DFT results

DFT-r2SCAN predicts that monoclinic ZnAl3ZrN5 [No. 4] has a r2SCAN-calculated ε_inf of 5.27.
DFT-r2SCAN gives cubic Tl8Al6Si6O24ClF [No. 195] a modulus of rigidity (G) of 28 GPa and a Young's modulus (Y) of 75 GPa.
DFT-r2SCAN predicts that Pd6ZrO8 [Fm-3m] has a bulk modulus B of 168 GPa.
r²SCAN, quasi-harmonic to first order gives monoclinic NbO2 [No. 14] an average linear CTE at room temperature (r2SCAN) of 3.5 ×10⁻⁶ K⁻¹, a mean linear CTE (300–1000 K, r2SCAN) of 4.6 ×10⁻⁶ K⁻¹, an average Grüneisen parameter at room temperature (r2SCAN) of 0.86 and a r2SCAN thermal pressure coefficient at room temperature of 2.32 MPa/K. In the lab, NbO2 (tetragonal, I41/a) shows a Grüneisen parameter of 1.226 (296 K, thermodynamic, from measured expansion, bulk modulus and heat capacity).
DFT-HSE06 gives tetragonal ZnIn2SnAs4 [No. 82] a computed smallest direct band-gap energy Eg,dir of 0.55 eV.
DFT-r2SCAN predicts that BiCdTeI3 [P3m1] has a ΔHf of -0.57 eV atom⁻¹.
DFT-r2SCAN gives the (211) surface of cubic LaAl3Sn2O8 [No. 224] an E_surf of 1.03 J/m².
DFT-PBEsol gives Ba2C12HF [P-6m2] a resistivity of a square wire of width 8 nm at room temperature of 13.8 micro-ohm cm.
Boltzmann equation in r²SCAN+rVV10 gives tetragonal Sc3S4 [No. 139] (temperature: 300) an average relative linewidth ⟨Γ/ω⟩ at room temperature from the r2SCAN phonon Boltzmann equation of 0.70 % and a fractional contribution of intermode tunnelling to κph at room temperature from the phonon Boltzmann equation in r2SCAN of 1.00 %.
DFT-r2SCAN predicts that tetragonal Lu2BC2 [No. 139] has a lowest principal value of ρe-ph at room temperature from the r2SCAN functional of 12.69 micro-ohm cm, a resistivity anisotropy ρ_max/ρ_min (r2SCAN) of 3.05, a Ziman resistivity ρe-ph at T = 77 K (r²SCAN) of 2.55 micro-ohm cm, a temperature coefficient of the phonon-limited resistivity at room temperature in r2SCAN of 0.448 % per K, a Drude relaxation time at room temperature (r2SCAN) of 12.2 fs and a Drude plasma frequency calculated with r2SCAN of 4.18 eV.
DFT-HSE06 gives Sb2O2BrF [P-1] a computed band gap Eg of 3.57 eV.
DFT-r2SCAN gives cubic MgPd2Sn [No. 225] a ΔHf of -0.67 eV atom⁻¹.
AMSET without the carriers' screening of phonons (r²SCAN's bands fitted to HSE06's, with spin-orbit coupling) gives monoclinic ZnSb2 [No. 14] (temperature: 600, bands: hse06, carriers: electrons, doping: 19) an intrinsic electron–polar-phonon scattering rate at 600 K of 15.8 per ps and a Seebeck coefficient calculated with AMSET at 600 K and an electron concentration of 10¹⁹ cm⁻³ of -355 uV/K.
r²SCAN+rVV10 gives the (0001) surface of hexagonal Ni2SbTe2 [No. 194] (spin-unpolarized) an E_vac − EF of 4.87 eV.
r²SCAN+rVV10 predicts that tetragonal BeGa2GeN4 [No. 82] has an aa component of the lattice thermal conductivity tensor at room temperature (BTE with r2SCAN force constants) of 79.32 W/m-K, a κph(300 K) parallel to b from the Peierls–Boltzmann equation at the r²SCAN level of 79.32 W/m-K, a c-axis lattice thermal conductivity at room temperature from the Boltzmann transport equation with r2SCAN of 74.17 W/m-K, a mean free path above which phonons carry half of the heat at room temperature (Boltzmann transport, r²SCAN) of 230.8 nm, a mean κ_lat at room temperature with no phonon–isotope scattering (r2SCAN phonon BTE) of 88.89 W/m-K and a Γ_4ph/Γ_total of heat-carrying phonons at room temperature (r2SCAN, BTE) of 1.8 %.
DFT-r2SCAN predicts that cubic CuV2S4 [No. 216] has a ΔHf of -1.00 eV atom⁻¹.
r²SCAN+rVV10 predicts that the (010) surface of orthorhombic Ba4InO [No. 63] has an E_surf of 0.40 J/m².
r²SCAN+U gives rhombohedral AlCr12Rh7O48 [No. 146] a computed band gap Eg of 1.14 eV.
DFT-HSE06 gives SnWMo2O8 [Cm] (temperature: 300) a lattice part of the thermal conductivity parallel to c at room temperature (Boltzmann transport theory, HSE06 hybrid DFT) of 17.18 W/m-K.
r²SCAN+rVV10 predicts that rhombohedral ZnIn4ON4 [No. 160] has a V/N of 14.8 Å^3/atom.
DFT-r2SCAN gives orthorhombic KMgCrO4F [No. 33] a modulus of rigidity (G) of 28 GPa and a Young's modulus (Y) of 69 GPa.
DFT-r2SCAN predicts that Ni3ZnGaGe [P-6m2] has a V/N of 13.8 Å^3/atom.
DFT-r2SCAN gives trigonal HgMoAsPSe2 [No. 156] a r2SCAN-calculated ε_inf of 14.32.
DFT-r2SCAN gives cubic TiAl3 a vF (rms) of 6.37 10⁵ m/s, an ωp,a of 6.05 eV, a b-axis plasma frequency of 6.05 eV and a plasma frequency ωp along c of 6.05 eV.
DFT-r2SCAN gives the (130) surface of CdSc2O4 [Cmcm] an E_surf of 1.07 J/m².
vdW-DF-cx predicts that trigonal Y2InTe4 [No. 156] has a mass density of 5.80 g/cm^3, an energy relative to competing phases of 118 meV per atom and a DOS at EF of 0.71 per eV per atom.
DFT-r2SCAN gives tetragonal Li13Cr3Mn2Si10HF10 [No. 99] (remark: the magnetic order is undecided) a maximum on-site magnetic moment of 1.06 μ_B, a saturation magnetization of 0.05 T, an absolute spin polarisation at the Fermi level of 30 % and an energy of the lowest non-ferromagnetic order relative to the ferromagnetic state of 0.0 meV per magnetic atom.
r²SCANh predicts that monoclinic MgWO4 [No. 12] has a static dielectric constant ε0 of 6.6. When MgWO4 (P2/c) is measured, the static permittivity is 18 (298 K, eps11 component, 5-500 kHz).
DFT-r2SCAN predicts that the (10-11) surface of rhombohedral W2ReC3 [No. 155] has an E_surf of 4.01 J/m².
DFT-r2SCAN gives triclinic CsTiMoO4(AsO4) [No. 2] a V/N of 17.7 Å^3/atom.
DFT-r2SCAN predicts that BaCa2Ge3O9 [P-1] (temperature: 300) has a c-axis lattice thermal conductivity at room temperature from the Boltzmann transport equation with r2SCAN of 2.50 W/m-K.
r²SCAN+U predicts that Ni2Cr2Ge2O9 [P-3c1] has a magnetic moment of 0.13 Bohr magnetons per atom.